Computed values

Task: estimate the rMS-RPBEl result for Pb₂BaTe₃ [P3̄m1, trigonal] ((0001) biaxial strain, ε∥ = +1%, ε⊥ = 0).
Answer: effective mass of electrons 0.20 m₀

Q: What does DFT-r2SCAN give for BaYSe2Cl [P4/mmm]?
A: The effective mass of electrons is 0.40 m₀.

Task: estimate the HSE06+D3 result for ScSbSe₃ [P2₁/m, monoclinic] ((001) biaxial strain, ε∥ = +1.6%, ε⊥ = 0).
Answer: effective mass of electrons 0.58 m₀

Task: estimate the DFT (LDA) result for C₁₄H₁₂O₈S₄ [P1̄, triclinic] (+3.6% axial strain along [100] at fixed cross-section) (remark: doubtful).
Answer: effective mass of electrons 3.15 m₀

Q: What does TASK give for CsGeBiI₆ [P3̄1m, trigonal]?
A: The effective mass of electrons is 1.42 m₀.

Task: estimate the r²SCAN+D3(BJ) result for C₂I₄O₂Pt₂ [C2/c, monoclinic] (4 GPa).
Answer: effective mass of electrons 0.98 m₀

Q: What does WC give for Cd₃PbSeTe₃ [Pmm2, orthorhombic] (+1% biaxial strain parallel to (001))?
A: The effective mass of electrons is 0.25 m₀.

Task: estimate the DFT-HSE06 result for Na₂SeS [P6₃mc, hexagonal] (+1.6% biaxial strain parallel to (101̄0)).
Answer: effective mass of electrons 0.42 m₀

Task: estimate the TASK result for C5H5ClIAs [P21/m] (at 2 GPa) (remark: doubtful).
Answer: effective mass of electrons 1.44 m₀

Q: What does DFT-PBEsol give for Zr₃Ba₄O₁₀ [I4/mmm, tetragonal] (4 GPa)?
A: The effective mass of electrons is 0.50 m₀.

Task: estimate the DFT-PBEsol result for TaMg₂N₃ [C2/c, monoclinic] (+1.5% axial strain along [010] at fixed cross-section).
Answer: effective mass of electrons 0.58 m₀

Task: estimate the DFT-r2SCAN result for Ag₃Li₂KO₆ [C2/m, monoclinic].
Answer: effective mass of electrons 0.84 m₀

Q: What does DFT-HSE06 give for Sn₃Ge₃Cl₁₆ [P1, triclinic] (+1.5% strain applied along the [100] axis)?
A: The effective mass of electrons is 1.34 m₀.

Task: estimate the r²SCAN+D3(BJ) result for GaInS₃ [Cmc2₁, orthorhombic] (-2.4% biaxial strain parallel to (010)).
Answer: effective mass of electrons 0.27 m₀

Q: What does r²SCAN+D3(BJ) give for Si₂H₄O₂SSe [Pc, monoclinic] (3 GPa) (remark: doubtful)?
A: The effective mass of electrons is 1.89 m₀.

Q: What does DFT-PBEsol give for PbGe₃O₈ [C2/m, monoclinic] (cell parameters taken from SnGe₃O₈)?
A: The effective mass of electrons is 0.19 m₀.

Task: estimate the DFT-r2SCAN result for SrPbSTe [R3m, rhombohedral].
Answer: effective mass of electrons 0.24 m₀

Q: What does r²SCAN+D3(BJ) give for C₄H₄I₂HgN₂ [C2/c, monoclinic]?
A: The effective mass of electrons is 0.70 m₀.

Q: What does DFT-r2SCAN give for K2CaBr4 [I4/mmm]?
A: The effective mass of electrons is 0.41 m₀.

Q: What does AM05 give for AlIn₂Sb₃ [Imm2, orthorhombic] (remark: doubtful: the gap is so narrow that the bands may be inverted)?
A: The effective mass of electrons is 0.02 m₀.

Task: estimate the DFT (LDA) result for brannerite-type ZnV2O6 [C2/m] (remark: doubtful).
Answer: effective mass of electrons 2.41 m₀

Task: estimate the DFT-PBEsol result for BiGaPt₂Zr₂ [I4̄2d, tetragonal] ((110) biaxial strain, ε∥ = +2%, ε⊥ = 0).
Answer: effective mass of electrons 0.80 m₀

Q: What does DFT-PBEsol give for Sc₂NaRbS₄ [P6̄m2, hexagonal]?
A: The effective mass of electrons is 0.65 m₀.

Task: estimate the DFT-PBEsol result for MgHgCd2Te4 [R3m] (on the lattice of MgHgZn2Te4).
Answer: effective mass of electrons 0.06 m₀

Q: What does mBJ give for CdZnSi2O6 [P3m1]?
A: The effective mass of electrons is 0.38 m₀.

Task: estimate the DFT-PBEsol result for AuIF₆ [R3̄, rhombohedral] (remark: doubtful).
Answer: effective mass of electrons 0.55 m₀

Q: What does OFR2 give for Al₃InAsSb₃ [R3m, rhombohedral]?
A: The effective mass of electrons is 0.08 m₀.

Q: What does HLE17 give for COTe [R3m, rhombohedral] (2 GPa) (remark: doubtful)?
A: The effective mass of electrons is 1.20 m₀.

Task: estimate the r²SCAN+D3(BJ) result for AlInPAs [P3m1, trigonal] (+1.5% strain applied along the [11̄00] axis) (remark: doubtful).
Answer: effective mass of electrons 0.37 m₀

Task: estimate the DFT-r2SCAN result for C₄H₇BrINS₂ [Cc, monoclinic].
Answer: effective mass of electrons 4.81 m₀

Task: estimate the LMBJ result for GaInLi₂S₄ [I4̄2m, tetragonal].
Answer: effective mass of electrons 0.34 m₀

Q: What does rMS-RPBEl give for C₉Fe₃O₉Te₂ [P1̄, triclinic] (0.5 GPa)?
A: The effective mass of electrons is 4.75 m₀.